## aluminum-doped 4H-SiC (P6_3mc) containing 3.0×10²¹ cm⁻³ of substitutional Al_Si (6.25% of that sublattice), periodic array of neutral dopants, site beside 4 C (hexagonal), at the undoped r2SCAN lattice, site symmetry 3m, no spin-orbit coupling
TASK on r²SCAN geometries results
remark: the same calculation in HSE06 missed its lab check; another form is close in energy, and other methods may prefer it; the mass is rough, as the band is strongly mixed
optical effective mass of holes m*_opt: 1.32 m_e
unscreened plasma energy ħω_p: 1.78 eV

## 2H-WSe2 (P63/mmc) with a substitutional Nb_W density of 5.0×10²⁰ cm⁻³ (3.12% of the W sublattice), bulk layered crystal, periodic array of neutral dopants, at the undoped r2SCAN+rVV10 lattice, no spin-orbit coupling
LAK on r²SCAN+rVV10 geometries results
remark: the same calculation in HSE06 missed its lab check; the sampled k-points may miss some valleys
optical effective mass of holes m*_opt: 0.864 m_e
unscreened plasma energy ħω_p: 0.897 eV

## heavily doped SiGe (F-43m) with 1.56% substitution of Si by Al ([Al] = 3.7×10²⁰ cm⁻³), ordered alloy, periodic array of neutral dopants, at the undoped r2SCAN lattice, no spin-orbit coupling
LAK on r²SCAN geometries results
remark: the same calculation in HSE06 missed its lab check
optical effective mass of holes m*_opt: 0.324 m_e
unscreened plasma energy ħω_p: 1.25 eV

## c-Si (Fd-3m) at a substitutional Ga doping level of 9.2×10²⁰ cm⁻³ (atomic fraction 1.85%), periodic array of neutral dopants, at the undoped r2SCAN lattice, no spin-orbit coupling
DFT (r2SCAN) results
remark: the same calculation in HSE06 missed its lab check
optical effective mass of holes m*_opt: 0.375 m_e
unscreened plasma energy ħω_p: 1.84 eV

## 2H-MoS2 (P63/mmc) with As on 1% of the S sites (3.7×10²⁰ cm⁻³), bulk layered crystal, periodic array of neutral dopants, at the undoped r2SCAN+rVV10 lattice, no spin-orbit coupling
TASK on r²SCAN+rVV10 geometries results
remark: the same calculation in HSE06 missed its lab check
optical effective mass of holes m*_opt: 0.772 m_e
unscreened plasma energy ħω_p: 0.812 eV

## c-Si (Fd-3m) at a substitutional Al doping level of 7.7×10²⁰ cm⁻³ (atomic fraction 1.56%), periodic array of neutral dopants, at the undoped r2SCAN lattice, no spin-orbit coupling
HSE06 on r²SCAN geometries results
remark: this method missed its lab check
optical effective mass of holes m*_opt: 0.375 m_e
unscreened plasma energy ħω_p: 1.69 eV

## Si3Ge (P-4m2) with In on 1.04% of the Si sites (3.8×10²⁰ cm⁻³), ordered alloy, periodic array of neutral dopants, site beside 2 Si and 2 Ge, at the undoped r2SCAN lattice, site symmetry mm2, no spin-orbit coupling
LAK on r²SCAN geometries results
remark: the same calculation in HSE06 missed its lab check; another form is close in energy, and other methods may prefer it; the mass is rough, as the band is strongly mixed
optical effective mass of holes m*_opt: 0.385 m_e
unscreened plasma energy ħω_p: 1.16 eV

## 2H-MoSe2 (P63/mmc) with a substitutional Nb_Mo density of 5.0×10²⁰ cm⁻³ (3.12% of the Mo sublattice), bulk layered crystal, periodic array of neutral dopants, at the undoped r2SCAN+rVV10 lattice, no spin-orbit coupling
LAK on r²SCAN+rVV10 geometries results
remark: the same calculation in HSE06 missed its lab check; the sampled k-points may miss some valleys
optical effective mass of holes m*_opt: 1.03 m_e
unscreened plasma energy ħω_p: 0.823 eV

## heavily In-doped Si3Ge (P-4m2) with 1.56% substitution on the Ge sublattice (1.9×10²⁰ cm⁻³), ordered alloy, periodic array of neutral dopants, at the undoped r2SCAN lattice, no spin-orbit coupling
LAK on r²SCAN geometries results
remark: the same calculation in HSE06 missed its lab check; the mass is rough, as the band is strongly mixed
optical effective mass of holes m*_opt: 0.359 m_e
unscreened plasma energy ħω_p: 0.850 eV

## hexagonal 2H-WS2 (P63/mmc) with W sites 4.17% occupied by V (7.7×10²⁰ dopants/cm³), bulk layered crystal, periodic array of neutral dopants, at the undoped r2SCAN+rVV10 lattice, no spin-orbit coupling
LAK on r²SCAN+rVV10 geometries results
remark: the same calculation in HSE06 missed its lab check
optical effective mass of holes m*_opt: 0.805 m_e
unscreened plasma energy ħω_p: 1.15 eV

## 4H-SiC:B (P63mc, 0.781% of Si sites, [B] = 3.8×10²⁰ cm⁻³), periodic array of neutral dopants, site beside 4 C (hexagonal), at the undoped r2SCAN lattice, site symmetry 3m, no spin-orbit coupling
LAK on r²SCAN geometries results
remark: the same calculation in HSE06 missed its lab check; another form is close in energy, and other methods may prefer it
optical effective mass of holes m*_opt: 1.15 m_e
unscreened plasma energy ħω_p: 0.672 eV

## cubic SiC (3C, F-43m) with 3.12% of the silicon atoms replaced by boron (1.5×10²¹ cm⁻³), periodic array of neutral dopants, at the undoped r2SCAN lattice, no spin-orbit coupling
LAK on r²SCAN geometries results
remark: the same calculation in HSE06 missed its lab check
optical effective mass of holes m*_opt: 0.710 m_e
unscreened plasma energy ħω_p: 1.71 eV

## SiGe (F-43m) with In on 3.12% of the Si sites (7.3×10²⁰ cm⁻³), ordered alloy, periodic array of neutral dopants, at the undoped r2SCAN lattice, no spin-orbit coupling
TASK on r²SCAN geometries results
remark: the same calculation in HSE06 missed its lab check
optical effective mass of holes m*_opt: 0.303 m_e
unscreened plasma energy ħω_p: 1.83 eV

## Nb-substituted 2H-MoS2 (P63/mmc, 12.5% of the Mo sublattice, 2.3×10²¹ dopants/cm³), bulk layered crystal, periodic array of neutral dopants, at the undoped r2SCAN+rVV10 lattice, no spin-orbit coupling
LAK on r²SCAN+rVV10 geometries results
remark: the same calculation in HSE06 missed its lab check; the band is ill-defined at some k-points
optical effective mass of holes m*_opt: 0.933 m_e
unscreened plasma energy ħω_p: 1.85 eV

## SiGe:Ga (F-43m, [Ga] = 1.5×10²¹ cm⁻³, 6.25% of the Ge sublattice), ordered alloy, periodic array of neutral dopants, at the undoped r2SCAN lattice, no spin-orbit coupling
LAK on r²SCAN geometries results
remark: the same calculation in HSE06 missed its lab check
optical effective mass of holes m*_opt: 0.362 m_e
unscreened plasma energy ħω_p: 2.36 eV

## heavily Ga-doped Si3Ge (P-4m2) with 6.25% substitution on the Ge sublattice (7.5×10²⁰ cm⁻³), ordered alloy, periodic array of neutral dopants, at the undoped r2SCAN lattice, no spin-orbit coupling
LAK on r²SCAN geometries results
remark: the same calculation in HSE06 missed its lab check
optical effective mass of holes m*_opt: 0.361 m_e
unscreened plasma energy ħω_p: 1.70 eV